formula	case	theory	remark	result
triply charged cation [Au(C2H7NO)2(H2O)]³⁺ in water	square planar, singlet, ligand bound by 1 alcohol OH and 2 amine N, protonated at alcohol O and coordinated alcohol O; ligand, in any protonation state: ethanolamine	ωB97M-V/SMD//B3LYP-D4 with 12 explicit outer waters	-	total IAO charge of the explicit outer hydration shell 0.68 e
monoclinic HfO2	Ti-In pair (Ti_Hf–In_Hf), q = 0, S = 1/2, approximately C1 symmetry	r2SCAN on HSE06 geometries	a lower, rearranged state exists	total spin population on the Hf atoms -0.02 electrons; total spin population on the In atoms 0.00 electrons; total spin population on the O atoms 1.06 electrons; total spin population on the Ti atoms -0.04 electrons
reaction Al(C2H5)2* + ZrF4* → Al(C2H5)2F* + ZrF3* on D0₂₃-structured ZrAl3(110) with Al termination	-	harmonic transition-state theory on optB88-vdW//rev-vdW-DF2	the same calculation in rev-vdW-DF2 missed its lab check on barriers; a reactant or product has no intact minimum	log10 of the backward rate constant in site⁻¹ s⁻¹ at 300 °C and unit coverages 10.6
Zn at the Mo/TaN coincidence phase boundary, (110) plane of Mo against the Ta-terminated (0001) plane of WC-type TaN	areal solute density 1/1.05 nm⁻², commensurate 15:14 surface cells, θ = 0.4°, ε(TaN) = 1.4%, -0.7%	r²SCAN	this method missed its lab check; an idealized interface, with no sites tried inside the TaN; the host has moments that may be an artifact	Rice-Wang change in work of separation per solute atom, solute on the TaN fracture surface (negative if embrittling) -0.83 eV; ΔW_sep (solute on the TaN fracture surface) -0.13 J m⁻²
amorphous ZrO2 on an amorphous SiO2 substrate	O atom (bonded to 1 H at 0.96 Å, 1 Si at 1.67 Å and 1 Zr at 2.28 Å; bonded to the added H; 1.6 Å into the amorphous SiO2 from the interface) at interstitial H (charge +1; 2.0 Å into the amorphous SiO2 from the interface) in a stack	PBEsol ΔSCF on HSE06 geometries	atoms' shifts narrowly missed their lab check; one small model of the interface	final-state relaxation contribution to the O 1s BE shift vs. the same atom with no defect 0.93 eV
AlI3 adsorbed on Al/Ni-terminated NiAl(110) precovered with 3.2 CH2CHCH2 per nm²	0.94 nm² cell	r2SCAN+rVV10//rev-vdW-DF2	the same calculation in rev-vdW-DF2 missed its lab check on clean surfaces; the layer rearranges into a higher form than its reference, and a lower one may exist; it may split as it lands	weakening of adsorption relative to the clean surface (positive if weaker) 0.13 eV
a Si dangling bond (backed by two Si and one Ge) near the interface of SiO2 on Si0.75Ge0.25(110) strained to Si	0.8 Å into the Si0.75Ge0.25 from interface 2, total charge +1, reaction: Si-H + H in a bond of the channel → bare Si + H2	HISS	one path at one site in one model; an end point may not be fully relaxed; the path dips below its end; the same calculation in HSE06 missed its lab check	final-state energy E_FS measured from the separated neutral dangling bond, gas-phase H2 and hole at the top of the Si0.75Ge0.25 valence band 0.16 eV
first transition state in the aqueous oxidation of the Si-H bond of Si-H at a corner of a ten-atom cage cut from silicon and capped with H, as on a (111) face (a cluster model of silicon) by H2O2 with F⁻	3 further explicit waters, etchant at 1 mol/L, its parts already together, multistep oxidation; at this point: Si-O forms and 2 H transfers	B3LYP-D4/C-PCM	-	Si-H bond distance (bond to the leaving group) 1.487 Å; imaginary frequency magnitude 111 cm⁻¹; length of the forming Si–O bond 2.389 Å; angle between the forming bond and the leaving-group bond 78 °